Task: estimate the OFR2 result for HfTa3C2As2 [P3m1] (remark: doubtful: it includes the strain energy of another functional's geometry).
Answer: formation energy from the elements -0.81 eV/atom

Task: estimate the HSE06 result for Sr2HgO2Br2 [C2/m] (remark: doubtful: it includes the strain energy of another functional's geometry).
Answer: formation energy from the elements -2.05 eV/atom

In the lab, SiC (P63mc) shows a band gap of 3.23 eV (4H, approximate).
Task: estimate the HSE06 result for 4H-SiC [P63mc].
Answer: calculated E_gap 3.17 eV

Q: What does PET-OMat-S (machine-learned potential) give for Cu2PdCa [R3m]?
A: The lowest ω_opt(Γ) (< 0 if imaginary) is 80.22 cm^-1.

Task: estimate the PET-OMat-S+D3(BJ) (machine-learned potential) result for Sn7GeAs8Se8 [P2].
Answer: formation energy from the elements -0.15 eV/atom

Q: What does GFN1-xTB (tight binding) give for MgAg2I4 [P-42m] (remark: without LO-TO splitting)?
A: The ω_max(Γ) is 261 cm^-1.

Task: estimate the SOGGA result for kesterite Cu2CdGeS4 [I-4].
Answer: formation energy from the elements -0.41 eV/atom

Task: estimate the PET-OMat-S (machine-learned potential) result for Ni2VSi2 [P4/mbm].
Answer: elastic stiffness constant C44 71.85 GPa, Poisson's ratio (Voigt–Reuss–Hill average) 0.296, polycrystalline longitudinal sound velocity 7.079 km/s, transverse sound velocity v_t of the polycrystalline aggregate 3.811 km/s and elastic-constant Debye temperature T_D 557.5 K

Q: What does LAK give for LiIBr2 [P63/mmc] (-1% axial strain in the [1-100] direction)?
A: The calculated E_gap is 1.13 eV.

Q: What does HSE06 give for BeGeAs2 [I-42d]?
A: The density ρ is 4.874 g/cc, the mean distance to the closest neighbouring atom is 2.298 Å, the length of lattice vector a is 5.395 Å, the unit cell dimension c is 10.84 Å and the Be–neighbour distance averaged over the 4 closest atoms is 2.253 Å.

Q: What does r2SCAN give for TiSi2-type titanium digermanide (-1% axial strain in the [001] direction) (remark: without LO-TO splitting)?
A: The ω_max(Γ) is 326 cm^-1.

Task: estimate the PBEsol result for Be2SeTe [I-42d].
Answer: elastic stiffness constant C13 46.71 GPa, elastic stiffness constant C33 113.3 GPa, elastic stiffness constant C44 58.04 GPa, Poisson's ratio (Voigt–Reuss–Hill average) 0.225, polycrystalline longitudinal sound velocity 5.216 km/s and transverse sound velocity v_t of the polycrystalline aggregate 3.109 km/s

Q: What does TM give for Ba3Se2Te [P-3m1]?
A: The directional harmonic mean hole mass ⟨1/m_h*⟩⁻¹ is 0.552 m_e.

Task: estimate the HSE06 result for Zn3CdSeTe3 [Amm2] (+1% equibiaxial strain in (010)).
Answer: calculated E_gap 1.69 eV

Task: estimate the MACE-MPA-0 (machine-learned potential) result for SnK2H6 [Fm-3m].
Answer: lowest ω_opt(Γ) (< 0 if imaginary) 79.54 cm^-1

Q: What does r2SCAN give for ScK2SbTe3S [Pm] (-1.2% axial strain in the [001] direction) (remark: without LO-TO splitting)?
A: The ω_max(Γ) is 246 cm^-1.

Task: estimate the vdW-DF3-opt2 result for Cu2NaKBr4 [I222].
Answer: formation energy from the elements -1.12 eV/atom

Q: What does r2SCAN+rVV10 give for Al5AgPd4 [P4/mmm]?
A: The atomic volume is 14.4 Å³ per atom.

Task: estimate the BEEF-vdW result for WNb3S8 [R-3m].
Answer: incompressibility 30 GPa

Task: estimate the r2SCAN result for GaIn2BP3Sb [Amm2].
Answer: directional harmonic mean hole mass ⟨1/m_h*⟩⁻¹ 0.181 m_e, highest phonon frequency at q = 0 for the cell used in the calculation 573.6 cm^-1 and alloy formation enthalpy from the Amm2 parent compounds In3BP3Sb and Ga3BP3Sb 33.84 meV atom⁻¹

Q: What does PET-MAD-S 1.6 (machine-learned potential) give for Ra2YSbO6 [Fm-3m]?
A: The atomic volume is 15.8 Å³ per atom.

Q: What does PBEsol give for AlCuI4 [I-4]?
A: The modulus of rigidity (Hill average) is 7.08 GPa, the Hill-averaged Young's modulus is 16.86 GPa, the elastic stiffness constant C11 is 14.79 GPa, the elastic stiffness constant C12 is 1.64 GPa and the elastic stiffness constant C13 is 9.11 GPa.

Q: What does r2SCAN give for RbKH2F4 [I422]?
A: The length of lattice vector a is 5.742 Å, the unit cell dimension c is 6.993 Å, the density ρ is 2.918 g/cc, the mean distance to the closest neighbouring atom is 1.560 Å, the minimum distance from H to its nearest neighbors is 1.138 Å and the maximum first-shell bond length around hydrogen is 1.138 Å.

Q: What does MS-PBEl give for MnCoNiMg [F-43m]?
A: The calculated E_gap is 0.00 eV.

Experiment gives Cd0.4Zn0.6O (alloy, wurtzite, P63mc) an optical gap of 2.95 eV (direct, electrodeposited polycrystalline film, optical transmission).
Task: estimate the r2SCAN+rVV10 result for Zn3Cd2O5 [Cm].
Answer: calculated E_gap 0.45 eV

Q: What does r2SCAN give for GaMg3La4 [R-3m] (+3% axial strain in the [1-100] direction)?
A: The atomic volume is 30.5 Å³ per atom.

Task: estimate the r2SCAN result for Ir2NbHfCa [I-4m2].
Answer: density of electronic states g(E) within roughly 0.2 eV on either side of the Fermi level 0.535 states/eV per atom, ħω_p (directional average) 3.408 eV, Drude plasma frequency for light polarized in the basal plane 3.303 eV, intraband plasma energy for polarisation parallel to the c axis 3.610 eV, ⟨ρλ⟩ (orientational average) 19.04 10⁻¹⁶ Ω m² and product of resistivity and electron mean free path in the ab plane 21.05 10⁻¹⁶ Ω m²

Q: What does r2SCAN give for HgCd3Te4 [R3m] (+2.25% axial strain in the [1-100] direction)?
A: The atomic volume is 35.6 Å³ per atom.

Task: estimate the r2SCAN result for AuFeSc2C [P4/mmm] (at 4 GPa).
Answer: calculated E_gap 0.00 eV

Q: What does SCAN+rVV10 give for Al3PdSr [Fmm2]?
A: The density of electronic states g(E) within roughly 0.4 eV on either side of the Fermi level is 0.430 states/eV per atom.

Task: estimate the PBEsol result for SnGeSiO6 [P312].
Answer: static relative permittivity 12.5

Q: What does PBEsol give for KLi2LaP2 [P-3m1]?
A: The atomic volume is 22.5 Å³ per atom.